{"compound": "amorphous InGaZnO4 of low density (5.53 g/cm³)", "system": "O atom (bonded to 1 Ga and 2 Zn; 2.56 Å from the defect) at an O vacancy (charge +2; the missing O was bonded to 1 Ga and 2 Zn; nearest metals Zn at 2.2 Å, Ga at 2.3 Å, Zn at 2.5 Å, Zn at 3.1 Å and Ga at 3.7 Å)", "method": "LAK on r2SCAN geometries", "remark": "such values missed their lab check; a learned potential made the glass", "¹⁷O quadrupolar coupling constant C_Q [MHz]": 4.26}